## Fm-3m Cu(100) on Pm-3m CsPbBr3(100)
r²SCAN+rVV10 results
shortest interatomic distance across the interface: 2.59 Å
interface dipole Δ: 0.261 eV

## Fe5Co3 in Im-3m
r2SCAN meta-GGA results
formation energy per atom: -0.18 eV atom⁻¹

## Ru (10-10) covered by TiC (100)
r²SCAN+rVV10 results
work of interfacial separation: 3.89 J/m²
shortest interatomic distance across the interface: 1.99 Å
work function of TiC minus that of Ru: -0.226 eV

## Cs2S3 (110)/Bi2Te3 (0001)
r²SCAN+rVV10 with HSE06 band edges results
Ev(Cs2S3) - Ev(Bi2Te3): 0.570 eV
Ec(Cs2S3) - Ec(Bi2Te3): 2.72 eV

## TiGe2/BAs (110)
r2SCAN meta-GGA results
interface energy E_int: 0.942 J/m²

## La2O2Te (103) with a WC (10-10) overlayer
r²SCAN+rVV10 with HSE06 band edges results
remark: this method failed a lab check: a barrier's change between two metals on one substrate
n-type Schottky barrier height: 1.78 eV
p-type Schottky barrier height: 0.833 eV

## Sc2Sn in Pnma
r2SCAN meta-GGA results
cell volume per atom: 23.0 A^3/atom

## Yb3Ge5/SiGe (110)
r²SCAN with HSE06 band edges results
n-type Schottky barrier height: 0.873 eV
p-type Schottky barrier height: 0.162 eV

## ScAl3N4 (010) [wurtzite (11-20)] covered by TmAu (110)
r²SCAN+rVV10 results
shortest interatomic distance across the interface: 2.14 Å
interface dipole Δ: 0.389 eV

## I-42d ZnSnP2(100) on I-4 Cu2ZnSnS4(100)
r²SCAN+rVV10 with HSE06 band edges results
Ev(ZnSnP2) - Ev(Cu2ZnSnS4): 0.0286 eV
Ec(ZnSnP2) - Ec(Cu2ZnSnS4): 0.416 eV

## I4/mcm CuAl2(211) on P-31m BaSb2O6(10-11)
r²SCAN+rVV10 with HSE06 band edges results
remark: this method failed a lab check: a barrier's change between two metals on one substrate
n-type Schottky barrier height: 0.843 eV
p-type Schottky barrier height: 4.02 eV

## Co21Ga2B6 in Fm-3m, (111) surface
r2SCAN meta-GGA results
surface energy: 2.21 J/m²

## GaAs0.8125P0.1875/AlAs on GaAs(001)
HSE06 + spin-orbit coupling results
Ec(AlAs) - Ec(GaAs0.8125P0.1875): -0.0131 eV
Ev(GaAs0.8125P0.1875) - Ev(AlAs): 0.525 eV
calculated bandgap of GaAs0.8125P0.1875: 1.46 eV
calculated bandgap of AlAs: 1.97 eV

## Pt2Si3 (10-10) covered by NdCd (100)
r²SCAN+rVV10 results
work of interfacial separation: 3.08 J/m²
shortest interatomic distance across the interface: 2.83 Å
work function of NdCd minus that of Pt2Si3: -2.13 eV

## Zn2SnO4 (001) [spinel (100)] covered by Ir (100)
r²SCAN+rVV10 results
shortest interatomic distance across the interface: 2.14 Å

## Co2Si (101) covered by Na (110), fit 2
r²SCAN+rVV10 results
work of interfacial separation: 1.59 J/m²
shortest interatomic distance across the interface: 2.76 Å
work function of Na minus that of Co2Si: -1.96 eV

## Ga0.5625In0.4375Sb/Al0.875In0.125Sb interface, pseudomorphic on In0.25Al0.75Sb(001)
HSE06 + spin-orbit coupling results
Ec(In0.125Al0.875Sb) - Ec(In0.4375Ga0.5625Sb): 0.756 eV
Ev(In0.4375Ga0.5625Sb) - Ev(In0.125Al0.875Sb): 0.395 eV
calculated bandgap of Ga0.5625In0.4375Sb: 0.256 eV
calculated bandgap of Al0.875In0.125Sb: 1.41 eV

## Tm2FeAl3 in P6_3/mmc
r2SCAN meta-GGA results
B0: 88 GPa

## R-3m Ba3V2O8(0001) on P63mc ZnO(11-20)
r²SCAN+rVV10 results
work of interfacial separation: 0.785 J/m²
shortest interatomic distance across the interface: 2.00 Å
interface dipole Δ: -2.40 eV

## RbCaF3 (110)/CdCN2 (01-12)
r²SCAN+rVV10 with HSE06 band edges results
Ev(RbCaF3) - Ev(CdCN2): -3.95 eV
Ec(RbCaF3) - Ec(CdCN2): 1.17 eV

## Au/InGaAs2 (110)
r²SCAN with HSE06 band edges results
remark: this method failed a lab check: a barrier's change between two contacts on one III–V crystal; this method failed a lab check: a barrier's change between two nitrides or other such compounds on Si or Ge
n-type Schottky barrier height: 0.105 eV
p-type Schottky barrier height: 0.414 eV

## cubic BN (100) covered by TiN (100), fit 2
r²SCAN+rVV10 results
shortest interatomic distance across the interface: 1.92 Å
interface dipole Δ: -4.24 eV

## triclinic HfZrO4 (001) [baddeleyite (001)] covered by α-W (100)
r²SCAN+rVV10 results
remark: this method failed a lab check: work of separation
work of interfacial separation: 2.75 J/m²

## Al0.6875Ga0.3125As0.4375Sb0.5625/In0.5Ga0.5As0.3125Sb0.6875 interface, pseudomorphic on In0.75Al0.25As(001)
HSE06 + spin-orbit coupling results
Ec(In0.5Ga0.5As0.3125Sb0.6875) - Ec(Al0.6875Ga0.3125As0.4375Sb0.5625): -0.620 eV
Ev(Al0.6875Ga0.3125As0.4375Sb0.5625) - Ev(In0.5Ga0.5As0.3125Sb0.6875): -0.562 eV
calculated bandgap of Al0.6875Ga0.3125As0.4375Sb0.5625: 1.44 eV
calculated bandgap of In0.5Ga0.5As0.3125Sb0.6875: 0.260 eV